GaAl3P2Sb2 (space group R3m), +2.4% shear strain between [11-20] and [1-100]; GAM; energy relative to the unstrained cell: 1.526 meV/atom; shear stress: 0.843 GPa
Ruddlesden-Popper barium orthostannate (space group I4/mmm, no. 139), -0.5% uniaxial strain along [001]; PET-OMAD-S (machine-learned potential); energy relative to the unstrained cell: 0.216 meV/atom; uniaxial stress, positive in tension: -0.823 GPa
tetragonal Mo2IrSi3 (space group P4/mmm, no. 123), +3% biaxial strain in the (110) plane; PET-OMat-S (machine-learned potential); energy relative to the unstrained cell: 18.69 meV/atom; mean in-plane stress, positive in tension: 6.439 GPa
tetragonal Ti3ReNi2 (space group P4/mmm, no. 123), -3% uniaxial strain along [100]; MACE-MPA-0 (machine-learned potential); energy relative to the unstrained cell: 6.323 meV/atom; uniaxial stress, positive in tension: -4.616 GPa
tetragonal Rb2AsOF5 (space group I4mm, no. 107), +1% biaxial strain in the (110) plane, other dimensions held; vdW-DF2; energy relative to the unstrained cell: -0.015 meV/atom; mean in-plane stress, positive in tension: 0.445 GPa
wurtzite ZnTe (space group P63mc), +2.4% biaxial strain in the (0001) plane; PET-OMat-S (machine-learned potential); energy relative to the unstrained cell: 9.617 meV/atom; mean in-plane stress, positive in tension: 2.119 GPa
B3 magnesium selenide, +2% biaxial strain in the (110) plane; r2SCAN; energy relative to the unstrained cell: 5.525 meV/atom; mean in-plane stress, positive in tension: 1.707 GPa
triclinic CdHg5S2Se4 (space group P1, no. 1), -0.5% biaxial strain in the (001) plane; Stillinger-Weber (force field); energy relative to the unstrained cell: 0.391 meV/atom; mean in-plane stress, positive in tension: -0.474 GPa
tetragonal germanium diselenide (GeSe2) (space group I-42d, no. 122), +3% biaxial strain in the (110) plane, other dimensions held; PBEsol; energy relative to the unstrained cell: 7.176 meV/atom; mean in-plane stress, positive in tension: 1.333 GPa
triclinic GaPOS3 (space group P1, no. 1), +1.2% uniaxial strain along [001]; PBEsol; energy relative to the unstrained cell: 0.275 meV/atom; uniaxial stress, positive in tension: 0.362 GPa
tetragonal Rb2MgGeTe4 (space group I-42m, no. 121), +1.6% biaxial strain in the (100) plane; r2SCAN; energy relative to the unstrained cell: 2.369 meV/atom; mean in-plane stress, positive in tension: 0.647 GPa
HfS2 (space group R-3m), -0.5% uniaxial strain along [0001]; vdW-DF-C09; energy relative to the unstrained cell: 0.063 meV/atom; uniaxial stress, positive in tension: -0.207 GPa
tetragonal Al5As4Sb (space group I-4, no. 82), -0.8% uniaxial strain along [001]; r2SCAN; energy relative to the unstrained cell: 0.366 meV/atom; uniaxial stress, positive in tension: -0.601 GPa
4H-silicon carbide, -1.5% biaxial strain in the (11-20) plane; r2SCAN; energy relative to the unstrained cell: 8.630 meV/atom; mean in-plane stress, positive in tension: -9.003 GPa
monoclinic In2TeS4 (space group C2/m, no. 12), -0.75% biaxial strain in the (001) plane; MACE-MPA-0+D3(BJ) (machine-learned potential); energy relative to the unstrained cell: 0.524 meV/atom; mean in-plane stress, positive in tension: -0.435 GPa
triclinic LuMoO4Cl (space group P-1, no. 2), +2% biaxial strain in the (001) plane, other dimensions held; optPBE-vdW; energy relative to the unstrained cell: 6.886 meV/atom; mean in-plane stress, positive in tension: 3.392 GPa
trigonal MgCd2S3 (space group P3m1, no. 156), +3.6% biaxial strain in the (0001) plane; PET-OMAD-S (machine-learned potential); energy relative to the unstrained cell: 17.91 meV/atom; mean in-plane stress, positive in tension: 3.336 GPa
orthorhombic SnGeSi6 (space group Pmm2, no. 25), +1.5% shear strain between [010] and [001]; SevenNet-0 (machine-learned potential); energy relative to the unstrained cell: 0.602 meV/atom; shear stress: 0.581 GPa
tetragonal magnesium indium selenide (MgIn2Se4) (space group I-42m, no. 121), +0.8% biaxial strain in the (110) plane; PBEsol; energy relative to the unstrained cell: 0.734 meV/atom; mean in-plane stress, positive in tension: 0.524 GPa
trigonal Ga2AlBP4 (space group P3m1, no. 156), +3% biaxial strain in the (10-10) plane, other dimensions held; GFN1-xTB (tight binding); energy relative to the unstrained cell: 20.45 meV/atom; mean in-plane stress, positive in tension: 5.158 GPa
rhombohedral BaB2PbO6 (space group R-3, no. 148), +1% biaxial strain in the (10-10) plane; PBEsol; energy relative to the unstrained cell: 1.144 meV/atom; mean in-plane stress, positive in tension: 1.346 GPa
monoclinic MgZnHgO3 (space group P2/m, no. 10), +1% uniaxial strain along [001]; r2SCAN; energy relative to the unstrained cell: 0.112 meV/atom; uniaxial stress, positive in tension: 0.460 GPa
cubic perovskite potassium tantalate, +2.4% uniaxial strain along [001], other dimensions held; r2SCAN; energy relative to the unstrained cell: 9.697 meV/atom; uniaxial stress, positive in tension: 9.767 GPa
rhombohedral CsAg2RhF6 (space group R-3, no. 148), +0.8% uniaxial strain along [11-20]; PET-OMat-S (machine-learned potential); energy relative to the unstrained cell: 0.109 meV/atom; uniaxial stress, positive in tension: 0.241 GPa
β-tellurium trioxide, +1.5% uniaxial strain along [0001]; PET-OMAD-S (machine-learned potential); energy relative to the unstrained cell: 1.348 meV/atom; uniaxial stress, positive in tension: 2.356 GPa
MgGa2Se2Te2 (space group C2), +2% biaxial strain in the (100) plane, other dimensions held; MACE-MPA-0 (machine-learned potential); energy relative to the unstrained cell: 5.238 meV/atom; mean in-plane stress, positive in tension: 1.334 GPa
trigonal Sn3Ge4C (space group P3m1, no. 156), +2% uniaxial strain along [0001], other dimensions held; HSE06; energy relative to the unstrained cell: 4.698 meV/atom; uniaxial stress, positive in tension: 3.043 GPa
trigonal Sn3GeS2Se6 (space group P3m1, no. 156), +2.4% uniaxial strain along [1-100], other dimensions held; r2SCAN+D3(BJ)-ATM; energy relative to the unstrained cell: 5.003 meV/atom; uniaxial stress, positive in tension: 2.613 GPa
orthorhombic Al4P2AsSb (space group Amm2, no. 38), -1.5% biaxial strain in the (001) plane; rSCAN; energy relative to the unstrained cell: 4.074 meV/atom; mean in-plane stress, positive in tension: -1.889 GPa
3R beta-CuCNS, +2% uniaxial strain along [11-20]; BLYP; energy relative to the unstrained cell: 0.744 meV/atom; uniaxial stress, positive in tension: 0.624 GPa
orthorhombic Tl2H2I3Br (space group Fmm2, no. 42), +0.5% biaxial strain in the (001) plane; PBEsol; energy relative to the unstrained cell: 0.139 meV/atom; mean in-plane stress, positive in tension: 0.145 GPa
MgCd3SeTe3 (space group Pmm2), +1% uniaxial strain along [010]; PET-MAD-S 1.6 (machine-learned potential); energy relative to the unstrained cell: 0.365 meV/atom; uniaxial stress, positive in tension: 0.350 GPa